| compound | system | functional | remark | result |
|---|---|---|---|---|
| yttrium-doped wurtzite AlN (33.3% of cation sites) | (0001)-oriented film at +3% biaxial strain, single Al₃₂Y₁₆N₄₈ special quasirandom structure | HSE06 on r2SCAN+rVV10 geometries | this method missed its lab check | calculated E_gap (counting any defect levels) 3.67 eV |
| N-for-O substitution in amorphous In-Ga oxide with 1 In to every 1 Ga | O site, pre-defect bonds 1.98/2.04 Å to Ga and 2.16/2.54 Å to In, E_F = E_C, vs. ½N₂ and ½O₂ | DD-PBE0 | a learned potential made the glass; not checked against measurements, and a related check on crystals missed; one site in one model | energy of formation for charge state +1 5.65 eV; energy of formation for charge state -1 3.22 eV |